Q: What does RPBE//rev-vdW-DF2 give for the TiF4* + SiH3* → TiF3* + SiH3F* step on the (111) surface of C54-phase TiSi2 with Si termination (remark: this method puts whole depositions too far uphill)?
A: The reaction energy with each species adsorbed separately is 0.17 eV.

Task: estimate the optB88-vdW//rev-vdW-DF2 result for PH3 adsorbed on the Co(0001) surface (remark: the same calculation in rev-vdW-DF2 missed its lab check; some starts fell apart, so it may be short-lived).
Answer: E_ad (negative = bound) -1.31 eV

Q: What does RPBE at r2SCAN's lattice give for Ta on Hf's site next to interstitial H in HfZrO4 (Pc) (polar orthorhombic phase, Hf and Zr in alternate (001) planes, charge -2, C1 symmetry, local vibrational mode: the 3rd highest of 3)?
A: The harmonic frequency is 822 cm-1.

Q: What does LAK on r2SCAN geometries give for a Zn atom (bonded to 4 O at 1.95 to 2.02 Å) in amorphous In-Ga-Zn oxide (In:Ga:Zn = 4:2:3) (defect-free, quenched sample 5) (remark: such values missed their lab check; a learned potential made the glass)?
A: The electric quadrupole interaction constant C_Q(⁶⁷Zn) is 19.4 MHz.

Q: What does ωB97X-D3(BJ) give for gaseous Ta(NtBu)H2⁺ (singlet, cation of: (tert-butylimido)dihydridotantalum)?
A: The Hirshfeld charge of the tantalum atom is 1.06 e, the tert-butylimide ligand charge (Hirshfeld) is 0.08 e and the net Hirshfeld charge on each monatomic H ligand of the central Ta is -0.07 e.

Task: estimate the r2SCAN meta-GGA result for Br migration by the interstitial mechanism in Ru (P63/mmc) (at the highest saddle for diffusion in three dimensions, Br next to 5 Ru, host Ru displaced off the lattice sites).
Answer: net Bader charge of bromine -0.23 e and V_Bader(Br) 13.0 Å^3

Q: What does HSE06-D3(BJ)//r2SCAN+rVV10 give for the reaction La(acac)2* + Cl* + Hacac(g) → La(acac)3* + HCl(g) at a top La atom (originally bonded to 8 Cl) on LaCl3(10-10) (1.96 nm² cell) (remark: not checked against measurements)?
A: The reaction energy ΔE for taking up the ligand is 0.30 eV.

Task: estimate the DD-RSH-CAM result for Cr at an interstitial site in HfO2 (Pca21, #29) (remark: a lower state may be missing; less sure for a partly filled d or f shell; this method missed its lab check).
Answer: donor level (+/0) above E_v 5.59 eV and donor level (+/0) below E_c 1.52 eV

Task: estimate the harmonic transition-state theory on rev-vdW-DF2 result for the reaction NH3* + F* → NH2* + HF* on the Mo(111) surface (remark: this method missed its lab check on barriers).
Answer: log10(k_rev/s⁻¹) at 300 °C, per site at unit coverages 11.2

Q: What does r2SCAN meta-GGA give for an In atom (bonded to 5 O at 2.06 to 2.22 Å) in amorphous indium gallium oxide with an atomic In:Ga ratio of 2:1 (defect-free, quenched sample 2) (remark: such values missed their lab check, which had only other elements; a learned potential made the glass)?
A: The ¹¹⁵In C_Q is 203 MHz and the quadrupolar asymmetry is 0.30.

Task: estimate the HSE06 on r2SCAN geometries result for an O atom (bonded to 1 In, 1 Ga and 2 Zn; 3.24 Å from the defect) at interstitial H (charge -1; as a hydroxyl; nearest metals Zn at 2.3 Å, Ga at 2.5 Å, Ga at 2.5 Å, Zn at 2.6 Å and Zn at 2.8 Å) in amorphous In-Ga-Zn oxide (In:Ga:Zn = 2:1:2) (remark: such values missed their lab check; a learned potential made the glass; metals trap two of the electrons, and in HSE06 such forms are almost never as stable as charge +1).
Answer: oxygen-17 quadrupolar coupling C_Q 1.48 MHz

Q: What does HSE06 ΔSCF on r2SCAN+rVV10 geometries give for a C atom (in C6H18N3Sn; bonded to 3 H and N; one of 6 alike) of reacted Sn(NMe2)4 (split into C6H18N3Sn (on Si) and C2H6N (on Si)) on dimerized Si(100) (2×1) with a monolayer of H, one on each dimer atom (coverage 0.85 per nm²) (remark: its lab check passed, but had no case like this; other products may be lower)?
A: The C 1s core-level binding energy (CLBE, from the surface's pre-adsorption vacuum level, aligned to one measured peak) is 290.04 eV.